Compound; System; Method; Remark; Result
bare RuAl(110); "I atom (bonded to Ti, and to 2 Ru of the surface; one of 3 alike) of intact adsorbed TiI4, coverage 1.00 per nm²"; r2SCAN ΔSCF on r2SCAN+rVV10 geometries; "its lab check passed, but had no case like this; partly dissociated, with a bond stretched by over 18%; at best metastable, as a reacted form is lower"; I 3d5/2 core-electron binding energy (CEBE) from EF on a scale anchored to one measured line 619.94 eV
low-cristobalite SiO2 (101) facet terminated by single silanols at 4.9/nm²; "I atom (bonded to Zr; one of 4 alike) of intact adsorbed ZrI4, adsorbed at an areal density of 0.61/nm²"; HSE06 ΔSCF on r2SCAN+rVV10 geometries; its lab check passed, but had no case like this; I 3d5/2 binding energy (referenced to the vacuum level of the adsorbate-free surface, calibrated to one measured line) 625.15 eV
bare Ru(0001); "I atom (bonded to Hf, and to 3 Ru of the surface; one of 2 alike) of intact adsorbed HfI4, coverage 0.99 per nm²"; RPBE ΔSCF on r2SCAN+rVV10 geometries; "its lab check passed, but had no case like this; partly dissociated, with a bond stretched by over 18%"; I 3d5/2 core-electron binding energy (CEBE) from EF on a scale anchored to one measured line 620.34 eV
a-HfO2 (6.7 OH/nm²); I atom (bonded to C, and to Hf of the surface) of intact adsorbed EtI, adsorbed at an areal density of 0.84/nm²; r2SCAN ΔSCF on r2SCAN+rVV10 geometries; "its lab check passed, but had no case like this; one small patch, and a learned potential made the glass"; I 3d5/2 binding energy (referenced to the vacuum level of the adsorbate-free surface, calibrated to one measured line) 625.38 eV
bare (110)-oriented tungsten surface; "I atom (bonded to Hf, and to W of the surface; one of 2 alike) of intact adsorbed HfI4, adsorbed at an areal density of 0.88/nm²"; PBEsol ΔSCF on r2SCAN+rVV10 geometries; "its lab check passed, but had no case like this; partly dissociated, with a bond stretched by over 18%"; I 3d5/2 core-electron binding energy (CEBE) from EF on a scale anchored to one measured line 619.99 eV
bare Cu(111); I atom (bonded to 4 F, and to Cu of the surface) of intact adsorbed IF5, coverage 1.14 per nm²; RPBE ΔSCF on r2SCAN+rVV10 geometries; "its lab check passed, but had no case like this; partly dissociated, with a bond stretched by over 18%"; I 3d5/2 core-electron binding energy (CEBE) from EF on a scale anchored to one measured line 622.32 eV
bare (001) surface of C54-TiSi2; "I atom (bonded to Si, and to Ti of the surface; one of 2 alike) of intact adsorbed SiH2I2, adsorbed at an areal density of 0.64/nm²"; PBEsol ΔSCF on r2SCAN+rVV10 geometries; "its lab check passed, but had no case like this; the thin slab distorts; the surface is metastable, as it has a lower form; at best metastable, as a reacted form is lower"; I 3d5/2 core-electron binding energy (CEBE) from EF on a scale anchored to one measured line 620.78 eV
surface-hydroxylated (0001) α-Al2O3 (areal density of bridging OH = 15.3 nm⁻²); "I atom (in H2ISi; bonded to Si; accepting an H bond from O) of the adsorbed product of the step O-H* + SiH2I2 → O-SiH2I* + HI, adsorbed at an areal density of 0.73/nm²"; PBEsol ΔSCF on r2SCAN+rVV10 geometries; "its lab check passed, but had no case like this; the product may have lower forms"; I 3d5/2 binding energy (referenced to the vacuum level of the adsorbate-free surface, calibrated to one measured line) 624.32 eV
bare Si(100), with buckled dimers (p(2×2)); "I atom (bonded to Hf, and to Si of the surface; one of 2 alike) of intact adsorbed HfI4, coverage 0.85 per nm²"; PBEsol ΔSCF on r2SCAN+rVV10 geometries; its lab check passed, but had no case like this; I 3d5/2 binding energy (referenced to the vacuum level of the adsorbate-free surface, calibrated to one measured line) 625.21 eV
a-InGaZnO4 (6.9 OH/nm²); "I atom (bonded to In of the surface; accepting 2 H bonds from O) of reacted SiH2I2 (split into SiH2 (on O), I (on Zn) and I (on In)), adsorbed at an areal density of 0.86/nm²"; HSE06 ΔSCF on r2SCAN+rVV10 geometries; "its lab check passed, but had no case like this; one small patch, and a learned potential made the glass; the surface is metastable, as it has a lower form; other products may be lower"; I 3d5/2 binding energy (referenced to the vacuum level of the adsorbate-free surface, calibrated to one measured line) 624.54 eV
bare Ir(111); "I atom (in HfI3; bonded to Hf, and to Ir of the surface; one of 3 alike) of reacted HfI4 (split into HfI3 (on Ir) and I (on Ir)), coverage 0.98 per nm²"; PBEsol ΔSCF on r2SCAN+rVV10 geometries; "its lab check passed, but had no case like this; other products may be lower"; I 3d5/2 core-electron binding energy (CEBE) from EF on a scale anchored to one measured line 619.45 eV
hydroxylated (-111) surface of monoclinic ZrO2 with 4.5 bridging OH groups per nm²; "I atom (no bond to the surface; accepting 3 H bonds from O) of reacted SiH2I2 (split into SiH2 (on O and Zr), I (on Zr) and I (with no bond to the surface)), adsorbed at an areal density of 0.75/nm²"; r2SCAN ΔSCF on r2SCAN+rVV10 geometries; "its lab check passed, but had no case like this; other products may be lower"; I 3d5/2 binding energy (referenced to the vacuum level of the adsorbate-free surface, calibrated to one measured line) 622.74 eV
gaseous indium triiodide (InI3); "I atom (bonded to In; one of 3 alike), one molecule in free space"; HSE06 ΔSCF on r2SCAN+rVV10 geometries; its lab check passed, but lacked some of these elements; "iodine 3d5/2 ionisation energy referred to the vacuum level and calibrated against one measured line 626.35 eV; I 3d5/2 core-level shift with respect to H-bound I in gaseous HI -1.21 eV"
bare Mo(110); I atom (bonded to C, and to 3 Mo of the surface) of intact adsorbed EtI, coverage 0.89 per nm²; PBEsol ΔSCF on r2SCAN+rVV10 geometries; "its lab check passed, but had no case like this; at best metastable, as a reacted form is lower"; I 3d5/2 core-electron binding energy (CEBE) from EF on a scale anchored to one measured line 620.60 eV
amorphous Si3N4 with 4.3 NH2 and 4.3 NH per nm²; "I atom (in HfI3; bonded to Hf; one of 3 alike) of reacted HfI4 (split into HfI3 (on N) and I (on Si)), coverage 0.86 per nm²"; HSE06 ΔSCF on r2SCAN+rVV10 geometries; "its lab check passed, but had no case like this; one small patch, and a learned potential made the glass; the surface is metastable, as it has a lower form; other products may be lower"; I 3d5/2 binding energy (referenced to the vacuum level of the adsorbate-free surface, calibrated to one measured line) 622.45 eV
bare (0001)-oriented cobalt surface; "I atom (bonded to 3 Co of the surface; one of 2 alike) of reacted SiH2I2 (split into SiH (on Co), H (on Co) and 2 × I (on Co)), adsorbed at an areal density of 1.19/nm²"; RPBE ΔSCF on r2SCAN+rVV10 geometries; "its lab check passed, but had no case like this; other products may be lower"; I 3d5/2 core-electron binding energy (CEBE) from EF on a scale anchored to one measured line 619.57 eV